Simulation summary

compound & symmetry & case & method & remark & result \\
\hline
Cr$_2$Ti$_6$C$_3$N$_5$ & P1 & P$_\text{N}$ defect (site 4 of 5), substituted fraction x = 1/10 & r2SCAN & - & substitution energy 3.82 eV \\
CaGa2Al & Pnma & neutral Ca-on-Ga antisite (4-fold site), 32-atom cell & r2SCAN & - & density of states N(E) averaged over approximately E$_F$ ± 0.4 eV 0.249 states/eV per atom \\
NbSr$_2$O$_4$(100) & I4/mmm & 10.0 Å slab & r2SCAN & - & density of states N(E) averaged over approximately E$_F$ ± 0.2 eV 0.382 states/eV per atom \\
ZnPd$_4$La & Cmmm & La$_\text{i}$ (q = 0) defect, 36 atoms per supercell, pure elements as reference & HSE06 & doubtful: it includes the strain energy of another functional's geometry & E$_{form}$ 1.50 eV \\
RhCr(100) & Cmmm & 8.6 Å slab & HSE06 & - & density of states N(E) averaged over approximately E$_F$ ± 0.2 eV 0.804 states/eV per atom \\
Sn$_5$Ge$_5$Si$_6$ & P3m1 & Sb$_\text{Ge}$ defect (site 5 of 5), substituted fraction x = 1/15 & r2SCAN & - & a-axis length 4.152 Å; unit-cell parameter c 27.44 Å; average distance from the dopant site to its 4 nearest neighbors 2.727 Å; change in average atomic volume 1.124 % \\
Al$_2$GaLa$_2$Ge(11$\bar{2}$0) & P$\bar{6}$m2 & 4.3 Å slab & optB88-vdW & - & vacuum work function 3.28 eV \\
FeScC$_2$ & P4/nmm & - & GAM & - & density of states N(E) averaged over approximately E$_F$ ± 0.4 eV 0.472 states/eV per atom; spin polarization around the Fermi energy -49.56 %; largest single-site spin moment (m$_{max}$) 1.324 μ_B \\
Hf3ZrCo4Ni4In4 & P-43m & - & HSE12s & - & net magnetization 0.50 μ_B/atom \\
V3MnO8 & C2 & neutral V vacancy (site 2 of 2), 24-atom cell, from the pure elements & BEEF-vdW & not the ground state; doubtful: it includes the strain energy of another functional's geometry & E$_{form}$ 7.11 eV \\
HfZr4Ag & P4/mmm & (110) surface, 8.8 Å film & r²SCAN+rVV10 & - & density of states N(E) averaged over approximately E$_F$ ± 0.2 eV 1.457 states/eV per atom \\
Bi$_2$Ca$_3$Sb(10$\bar{1}$0) & P6$_3$/mcm & 7.2 Å slab & SCAN+rVV10 & doubtful & vacuum work function 3.57 eV \\
AlIrNbLi(110) & F$\bar{4}$3m & 8.6 Å slab & PBEsol & - & E$_{surf}$ 2.37 J/m² \\
SrZn2InGa & I4mm & (100) surface, 4.4 Å film & HSE12s & - & computed band-gap energy 0.00 eV \\
ZnPtSr(10$\bar{1}$0) & P$\bar{6}$2m & 6.3 Å slab & HSE06 & - & vacuum work function 2.51 eV \\
Ir$_4$Mg$_8$Sr & I4/mmm & - & r2SCAN & - & density of states N(E) averaged over approximately E$_F$ ± 0.4 eV 0.649 states/eV per atom \\
GaIn$_2$Ag$_3$Se$_6$ & C2/m & - & PET-OMAD-S (machine-learned potential) & - & arithmetic mean of the Voigt and Reuss shear moduli 24.26 GPa; E$_{VRH}$ 65.22 GPa; highest zone-center phonon frequency of the computed cell 169.9 1/cm; energy of mixing ΔE$_{mix}$ (reference states: AgInSe$_2$ and AgGaSe$_2$, both in space group R$\bar{3}$m) 4.908 meV atom⁻¹; Poisson's ratio from the Hill-averaged bulk and shear moduli 0.344; longitudinal acoustic velocity (polycrystalline average) 3.760 km/s \\
Zn$_2$CdMgO$_4$ & I$\bar{4}$m2 & - & r2SCAN & - & electron effective mass 0.23 mₑ \\
In$_2$RhIr & P4/mmm & Ag$_\text{Rh}$ defect, substituted fraction x = 1/8 & r2SCAN & - & density of states N(E) averaged over approximately E$_F$ ± 0.4 eV 0.423 states/eV per atom \\
Pd3In & Pm-3m & Be substituting for In, 1 in 8 & PBEsol & - & density of states N(E) averaged over approximately E$_F$ ± 0.4 eV 0.773 states/eV per atom \\
InZn$_2$La$_4$(10$\bar{1}$1) & R$\bar{3}$m & 8.9 Å slab & r2SCAN & - & computed band-gap energy 0.00 eV \\
RhScLiSb & F$\bar{4}$3m & Ni$_\text{Rh}$ defect, substituted fraction x = 1/8 & PBEsol & - & substitution energy 1.61 eV \\
Rh$_3$Nb(111) & Pm$\bar{3}$m & 11.1 Å slab & HSE06 & - & computed band-gap energy 0.00 eV \\
CuAgSb & P4/nmm & Pb$_\text{Sb}$ defect, substituted fraction x = 1/8 & HSE06 & - & density of states N(E) averaged over approximately E$_F$ ± 0.4 eV 0.266 states/eV per atom \\